When an interstitial O<sub>2</sub> molecule in amorphous In-Ga-Zn oxide (In:Ga:Zn = 1:1:2) (at a site beside a void where it rests at charge 0 as a triplet O2 molecule, with O bonded to no metal, and O bonded to Zn at 2.36 Å, Zn at 2.44 Å) is calculated with DD-PBE0 (remark: a learned potential made the glass; not checked against measurements, and a related check on crystals missed; one site in one model), the effective Hubbard correlation energy U of the defect is -0.09 eV.
We ran TASK on near-interface Zn_Hf in an a-HfO<sub>2</sub>/a-InGaZn<sub>4</sub>O<sub>7</sub> stack (1.0 Å into the amorphous HfO2 from interface 1, at a site bonded to 5 O) (remark: one site in one model; the same calculation in HSE06 missed its lab check) and found that its disproportionation energy U_eff for 2 D^q → D^(q+1) + D^(q−1), q = +1 is -0.18 eV, its disproportionation energy U_eff for 2 D^q → D^(q+1) + D^(q−1), q = 0 is 0.52 eV and its disproportionation energy U_eff for 2 D^q → D^(q+1) + D^(q−1), q = -1 is -0.18 eV.
We ran DD-PBE0 on an interstitial O2 molecule in amorphous In-Ga-Zn oxide (In:Ga:Zn = 3:1:1) (mean over sites beside voids) (remark: a learned potential made the glass; not checked against measurements, and a related check on crystals missed) and found that its effective Hubbard correlation energy U of the defect is 0.25 eV.
We ran HSE06 (relaxed in HSE06) on one N atom replacing one O atom in amorphous In-Ga-Zn oxide (In:Ga:Zn atomic ratio 4:1:1) (at an O site originally bonded to In at 2.11 Å, In at 2.11 Å, In at 2.11 Å) (remark: a learned potential made the glass; not checked against measurements, and a related check on crystals missed; one site in one model; may include the glass's own relaxation) and found that its effective Hubbard correlation energy U of the defect is 0.42 eV.
When a Si dangling bond (backed by three C) near the interface of SiO2 on the polar faces of 4H-SiC (model 2) (0.8 Å into the 4H-SiC from interface 1, the Si face, (0001), of 4H-SiC against SiO2) is calculated with HSE06 hybrid DFT (remark: one site in one model; this method failed its lab check), the disproportionation energy U_eff for 2 D^q → D^(q+1) + D^(q−1), q = 0 is 1.16 eV.
We ran r2SCAN meta-GGA on an interstitially incorporated O<sub>2</sub> molecule in amorphous InGaZnO<sub>4</sub> prepared by melt quenching at 270 K/ps (at a site beside a void where it rests at charge 0 as a triplet O2 molecule, with O bonded to no metal, and O bonded to no metal) (remark: a learned potential made the glass; not checked against measurements, and a related check on crystals missed; one site in one model) and found that its effective Hubbard correlation energy U of the defect is -0.05 eV.
When a Ga vacancy near the interface of Al2O3 on GaN(0001) (6.1 Å into the GaN from interface 1, the Ga face, (0001), of GaN against Al2O3, at a site bonded to 4 N) is calculated with HISS (remark: one site in one model; the same calculation in HSE06 missed its lab check), the disproportionation energy U_eff for 2 D^q → D^(q+1) + D^(q−1), q = -1 is 0.48 eV.
When N vacancy close to the GaN(1-100)/SiO<sub>2</sub> interface (1.8 Å into the GaN from interface 2, at a site bonded to 4 Ga) is calculated with HISS (remark: one site in one model; the defect moves or rebonds away from this site; a charge may be bound only by the small cell; the same calculation in HSE06 missed its lab check), the disproportionation energy U_eff for 2 D^q → D^(q+1) + D^(q−1), q = +2 is 1.07 eV and the disproportionation energy U_eff for 2 D^q → D^(q+1) + D^(q−1), q = +1 is 3.97 eV.
When interstitial H near the interface of amorphous HfO2 on amorphous SiO2 (5.5 Å into the amorphous HfO2 from interface 2, bonded to 1 O at charge +2, bonded to 3 Hf at charge -1) is calculated with r2SCAN meta-GGA (remark: one site in one model; the H stays a proton, with its electrons on the stack's own atoms; the same calculation in HSE06 missed its lab check), the disproportionation energy U_eff for 2 D^q → D^(q+1) + D^(q−1), q = 0 is -3.88 eV.
When interstitial H near the interface of Hf0.5Zr0.5O2/SiO2 on Si(001) (6.5 Å into the Si from interface 1, the upper (001) face of Si against SiO2, bonded to 2 Si at charge +1, bonded to 1 Si at charge -1) is calculated with HISS (remark: one site in one model; its depth differs with its charge; the same calculation in HSE06 missed its lab check), the disproportionation energy U_eff for 2 D^q → D^(q+1) + D^(q−1), q = 0 is -0.19 eV.
We ran r2SCAN meta-GGA on (O<sub>2</sub>)_i in a-InZnO (In:Zn = 1:3) (at a site beside a void where it rests at charge 0 as a triplet O2 molecule, with O bonded to Zn at 2.23 Å, and O bonded to In at 2.48 Å) (remark: a learned potential made the glass; not checked against measurements, and a related check on crystals missed; one site in one model; in a larger cell the conduction band may take its electrons) and found that its effective Hubbard correlation energy U of the defect is 0.95 eV.
When interstitial H near the interface of Si<sub>3</sub>N<sub>4</sub> on the polar faces of Al<sub>0.25</sub>Ga<sub>0.75</sub>N (1.4 Å into the amorphous Si3N4 from interface 1, the metal face, (0001), of Al0.25Ga0.75N against Si3N4, bonded to 1 N at charge +1, bonded to 1 Si at charge -1) is calculated with HSE06 hybrid DFT (remark: one site in one model; the defect moves or rebonds away from this site; the H stays a proton, with its electrons on the stack's own atoms; this method missed its lab check), the disproportionation energy U_eff for 2 D^q → D^(q+1) + D^(q−1), q = 0 is -1.73 eV.
We ran HSE06 hybrid DFT on missing O atom near the interface of amorphous SiO<sub>2</sub> with amorphous InGaZnO<sub>4</sub> (1.5 Å into the amorphous SiO2 from interface 2, at a site bonded to 2 Si) (remark: one site in one model; includes a wider rearrangement of the stack; the carrier is trapped on other atoms nearby; a lower state of another sort isn't counted; not converged with the cell's size; this method missed its lab check) and found that its disproportionation energy U_eff for 2 D^q → D^(q+1) + D^(q−1), q = +1 is -1.97 eV.
We ran HSE06 (relaxed in HSE06) on an interstitial O<sub>2</sub> molecule in amorphous In-Ga-Zn oxide (In:Ga:Zn = 1:4:1) (at a site beside a void where it rests at charge 0 as a triplet O2 molecule, with O bonded to no metal, and O bonded to no metal) (remark: a learned potential made the glass; not checked against measurements, and a related check on crystals missed; one site in one model) and found that its effective Hubbard correlation energy U of the defect is 0.30 eV.
We ran HSE06 (relaxed in HSE06) on one N atom replacing one O atom in amorphous In-Ga-Zn oxide (In:Ga:Zn atomic ratio 3:2:1) (at an O site originally bonded to Ga at 1.88 Å, Ga at 1.89 Å, In at 2.25 Å, In at 2.29 Å) (remark: a learned potential made the glass; not checked against measurements, and a related check on crystals missed; one site in one model) and found that its effective Hubbard correlation energy U of the defect is -0.39 eV.
When N on O's site in amorphous In-Zn oxide (In:Zn = 1:2) (at an O site originally bonded to Zn at 1.86 Å, Zn at 1.90 Å, Zn at 1.90 Å) is calculated with HISS (remark: a learned potential made the glass; not checked against measurements, and a related check on crystals missed; a single hole may be bound too weakly; one site in one model), the effective Hubbard correlation energy U of the defect is 0.55 eV.
We ran DD-PBE0 on an O-O dimer formed by self-trapped holes (peroxide, defect charge +2) in a-Ga<sub>2</sub>O<sub>3</sub> (on atoms within a few Å of an O site at the top of the valence band, originally bonded to Ga at 1.76 Å, Ga at 1.83 Å) (remark: a learned potential made the glass; not checked against measurements, and a related check on crystals missed; a single hole may be bound too weakly; one site in one model) and found that its effective Hubbard correlation energy U of the defect is -0.99 eV.
When V_N near the Al<sub>0.25</sub>Ga<sub>0.75</sub>N/GaN(0001) interface, with the Al<sub>0.25</sub>Ga<sub>0.75</sub>N pseudomorphic (1.6 Å into the GaN from interface 1, the Ga face, (0001), of GaN against Al0.25Ga0.75N, at a site bonded to 4 Ga) is calculated with HISS (remark: one site in one model; the same calculation in HSE06 missed its lab check), the disproportionation energy U_eff for 2 D^q → D^(q+1) + D^(q−1), q = +2 is -0.06 eV, the disproportionation energy U_eff for 2 D^q → D^(q+1) + D^(q−1), q = +1 is 2.74 eV and the disproportionation energy U_eff for 2 D^q → D^(q+1) + D^(q−1), q = 0 is 0.06 eV.
We ran r2SCAN meta-GGA on a hole-induced peroxide defect (self-trapped holes, net charge +2) in amorphous In-Ga-Zn oxide of atomic ratio In:Ga:Zn = 1:3:6 (on atoms within a few Å of an O site at the top of the valence band, originally bonded to Ga at 1.86 Å, Zn at 1.92 Å, In at 2.11 Å) (remark: a learned potential made the glass; not checked against measurements, and a related check on crystals missed; a single hole may be bound too weakly; one site in one model; a lower form of another sort isn't counted; the holes would rather be in the valence band) and found that its effective Hubbard correlation energy U of the defect is 0.10 eV.
When the +2 charge state of a peroxide created by self-trapping of holes in a-Ga-Zn-O (Ga-to-Zn ratio of 5 to 1) (on atoms within a few Å of an O site at the top of the valence band, originally bonded to Ga at 1.81 Å, Zn at 1.88 Å, Zn at 1.96 Å) is calculated with HSE06 hybrid DFT (remark: a learned potential made the glass; not checked against measurements, and a related check on crystals missed; a single hole may be bound too weakly; one site in one model), the effective Hubbard correlation energy U of the defect is 0.24 eV.
We ran HISS on N on O's site in amorphous In-Ga-Zn oxide (In:Ga:Zn = 10:1:1) (at an O site originally bonded to Ga at 1.86 Å, In at 2.18 Å, In at 2.24 Å, In at 2.28 Å) (remark: a learned potential made the glass; not checked against measurements, and a related check on crystals missed; a single hole may be bound too weakly; one site in one model) and found that its effective Hubbard correlation energy U of the defect is -0.58 eV.
We ran DD-PBE0 on the N-for-O substitution in amorphous In-Zn oxide with 5 In to every 1 Zn (at an O site originally bonded to In at 2.09 Å, In at 2.14 Å, In at 2.19 Å) (remark: a learned potential made the glass; not checked against measurements, and a related check on crystals missed; a single hole may be bound too weakly; one site in one model) and found that its effective Hubbard correlation energy U of the defect is -0.34 eV.
We ran r2SCAN meta-GGA on N on O's site in amorphous In-Ga oxide (In:Ga = 1:2) (at an O site originally bonded to Ga at 1.82 Å, In at 2.10 Å, In at 2.21 Å) (remark: a learned potential made the glass; not checked against measurements, and a related check on crystals missed; a single hole may be bound too weakly; one site in one model) and found that its effective Hubbard correlation energy U of the defect is 0.91 eV.
When an N vacancy near the interface of Si4O5N2 on Si(001) (2.1 Å into the amorphous Si4O5N2 from interface 1, at a site bonded to 3 Si) is calculated with r2SCAN meta-GGA (remark: one site in one model; the defect moves or rebonds away from this site; includes a wider rearrangement of the stack; not converged with the cell's size; the same calculation in HSE06 missed its lab check), the disproportionation energy U_eff for 2 D^q → D^(q+1) + D^(q−1), q = 0 is 0.27 eV.